Formula & Symmetry & Case & Theory & Remark & Result \\
\hline
AgV2O6 & P-1 & - & DFT (r2SCAN) & - & max. atomic moment 0.37 μB; magnetisation μ0M 0.00 T; energy gain of the FM state over the most stable alternative spin configuration -46 meV per magnetic atom \\
Hf6O & R-3 & (11-23) face & DFT (r2SCAN) & - & surface energy per unit area 1.97 J/m² \\
TaS & P-6m2 & - & r2SCAN, for the best-conducting or the mean polarisation & - & lowest plasmon energy for the most conductive or the average polarisation 2.07 eV \\
GdRuGa3 & Pm-3m & (320) surface & r2SCAN+rVV10 & - & surface energy per unit area 1.73 J/m² \\
Na2DyCl5 & Pnma & - & r2SCAN+rVV10 & 4f moments left out & net magnetic moment μ 0.00 μB per atom \\
Sn2TeS & Pm & - & r2SCAN+rVV10 & - & formation energy -0.34 eV atom⁻¹ \\
SrMgV(PO4)2 & P-1 & - & Boltzmann equation in r2SCAN+U & - & wave-like tunneling fraction of the lattice thermal conductivity at 300 K from the Boltzmann transport equation with r2SCAN+U 15.00 %; mean phonon Γ/ω at 300 K (r2SCAN+U BTE) 2.60 % \\
SmPdIn & P-62m & - & Meep, on r2SCAN & - & polarization extinction ratio (PER) of the wire grid at 248 nm 22.5 dB; optical transmission through the wire-grid polarizer (WGP) at 248 nm 46 % \\